compound, system, theory, remark, specific resistance [fΩ m²], mean electron reflection probability [%], Landauer conductance per area [×10¹⁵ S/m²]
the Al-terminated θ-CuAl2(110) / one sheet of graphene / Al-terminated θ-CuAl2(110) junction, "listed from the bottom up, matched at 1:4:1 surface cells, strained by up to 1.3%, each crystal's close-packed rows turned from the last one's by 28° then 28°, taking the sheet's zigzag rows", r2SCAN + Landauer transport, this method missed its lab check on sharp joins of pure metals; an idealized interface; may not be converged, 33.1, 96.8, 0.02919